Computed values

When an O atom (bonded to 3 In and 1 Ga at 1.82 to 2.35 Å) in amorphous mixed oxide of indium, gallium and zinc in the atomic proportions 2:1:1 (defect-free, quenched sample 4) is calculated with r²SCAN with semicore states (remark: such values missed their lab check; a learned potential made the glass), the ¹⁷O quadrupole coupling C_Q (eQV_zz/h) is -3.41 MHz.
We ran HSE06 on r²SCAN geometries on an O atom (bonded to 1 In, 1 Ga and 1 Zn; to 1 In, 1 Ga and 2 Zn without the defect; 3.69 Å from the defect) at interstitial H (charge -1; as a hydroxyl; nearest metals Zn at 2.3 Å, Zn at 2.4 Å, In at 2.7 Å, In at 2.7 Å and In at 3.1 Å) in amorphous In-Ga-Zn oxide (In:Ga:Zn = 5:1:6) (remark: such values missed their lab check; a learned potential made the glass; metals trap two of the electrons, and in HSE06 such forms are almost never as stable as charge +1; includes a lasting rearrangement of the glass) and found that its ¹⁷O quadrupole coupling C_Q (eQV_zz/h) is 3.64 MHz.
When an O atom (bonded to 3 Ga; 3.67 Å from the defect) at an O vacancy holding one H (charge -1; as H on metal; the missing O was bonded to 1 In, 2 Ga and 1 Zn; nearest metals Ga at 1.8 Å, Ga at 2.1 Å, In at 2.3 Å, Zn at 2.4 Å and In at 3.7 Å) in amorphous InGaZnO4 is calculated with r²SCAN (remark: such values missed their lab check; a learned potential made the glass; metals trap two of the electrons, and in HSE06 such forms are almost never as stable as charge +1), the ¹⁷O quadrupole coupling C_Q (eQV_zz/h) is 4.99 MHz and the η_Q is 0.44.
When an O atom (bonded to 3 Ga; 2.94 Å from the defect) at an O vacancy holding one H (charge +1; as H on metal; the missing O was bonded to 3 Ga; nearest metals Ga at 1.7 Å, Ga at 1.9 Å, Ga at 2.1 Å, Ga at 3.3 Å and Ga at 3.4 Å) in amorphous Ga2O3 is calculated with HSE06 on r²SCAN geometries (remark: such values missed their lab check; a learned potential made the glass), the ¹⁷O quadrupole coupling C_Q (eQV_zz/h) is 5.01 MHz.
We ran r²SCAN on an O atom (bonded to 3 In and 1 Ga at 2.01 to 2.27 Å) in amorphous mixed oxide of indium, gallium and zinc in the atomic proportions 3:1:1 (defect-free, quenched sample 3) (remark: such values missed their lab check; a learned potential made the glass) and found that its ¹⁷O quadrupole coupling C_Q (eQV_zz/h) is 2.82 MHz and its η_Q is 0.38.
We ran r²SCAN on an O atom (bonded to 2 Ga and 1 Zn; 3.02 Å from the defect) at an O vacancy holding two H (charge +2; as one H on metal and a hydroxyl; the missing O was bonded to 1 Ga and 3 Zn; nearest metals Ga at 1.7 Å, Zn at 2.1 Å, Zn at 2.2 Å, Zn at 2.7 Å and Ga at 3.0 Å) in amorphous In-Ga-Zn oxide (In:Ga:Zn = 1:3:2) (remark: such values missed their lab check; a learned potential made the glass; includes a lasting rearrangement of the glass) and found that its ¹⁷O quadrupole coupling C_Q (eQV_zz/h) is 5.70 MHz and its η_Q is 0.22.
We ran LAK on r²SCAN geometries on an O atom (bonded to 2 In, 1 Ga and 1 Zn; to 2 In and 1 Zn without the defect; 2.73 Å from the defect) at an O vacancy holding one H (charge +1; as H on metal; the missing O was bonded to 1 In, 1 Ga and 1 Zn; nearest metals Ga at 2.0 Å, Zn at 2.0 Å, In at 2.2 Å, In at 3.2 Å and In at 3.3 Å) in amorphous mixed oxide of indium, gallium and zinc in the atomic proportions 4:2:3 (remark: such values missed their lab check; a learned potential made the glass; includes a lasting rearrangement of the glass) and found that its ¹⁷O quadrupole coupling C_Q (eQV_zz/h) is 3.30 MHz.
When an O atom (bonded to 4 In; 3.01 Å from the defect) at an O vacancy (charge +2; the missing O was bonded to 3 In and 1 Zn; nearest metals In at 2.4 Å, In at 2.4 Å, In at 2.5 Å, Zn at 2.5 Å and Zn at 3.2 Å) in amorphous mixed oxide of indium, gallium and zinc in the atomic proportions 4:1:1 is calculated with r²SCAN (remark: such values missed their lab check; a learned potential made the glass), the ¹⁷O quadrupole coupling C_Q (eQV_zz/h) is 0.80 MHz and the η_Q is 0.81.
We ran HSE06 on r²SCAN geometries on an O atom (bonded to 4 In at 2.05 to 2.40 Å) in amorphous InZnO_x (In/Zn = 5/1) (defect-free, quenched sample 2) (remark: such values missed their lab check; a learned potential made the glass) and found that its ¹⁷O quadrupole coupling C_Q (eQV_zz/h) is -2.64 MHz.
We ran r²SCAN on an O atom (bonded to 2 In and 1 Ga at 1.83 to 2.16 Å) (the lower in coupling of 2 such) in amorphous InGaO_x (In/Ga = 3/1) (defect-free, quenched sample 4) (remark: such values missed their lab check; a learned potential made the glass) and found that its ¹⁷O quadrupole coupling C_Q (eQV_zz/h) is 3.99 MHz and its η_Q is 0.50.
We ran HSE06 on r²SCAN geometries on an O atom (bonded to 4 Zn; 3.19 Å from the defect) at interstitial H (charge -1; as H on metal; nearest metals Zn at 1.7 Å, Zn at 1.9 Å, Zn at 2.3 Å, Zn at 2.6 Å and Zn at 3.1 Å) in amorphous InZnO_x (In/Zn = 1/5) (remark: such values missed their lab check; a learned potential made the glass; usually not the lowest form at this charge) and found that its ¹⁷O quadrupole coupling C_Q (eQV_zz/h) is -2.05 MHz.
We ran HSE06 on r²SCAN geometries on an O atom (bonded to 3 In and 1 Zn; 2.43 Å from the defect) at an O vacancy holding two H (charge +2; as one H on metal and a hydroxyl; the missing O was bonded to 4 In; nearest metals In at 2.0 Å, In at 2.1 Å, In at 2.4 Å, In at 2.6 Å and In at 3.5 Å) in amorphous In-Zn oxide (In:Zn = 1:1) (remark: such values missed their lab check; a learned potential made the glass) and found that its ¹⁷O quadrupole coupling C_Q (eQV_zz/h) is 1.61 MHz.